Computed values

Pt2Ni5 in C2/m, (001) surface, 17.0 Å film
functional: HSE06
computed VBM–CBM gap: 0.00 eV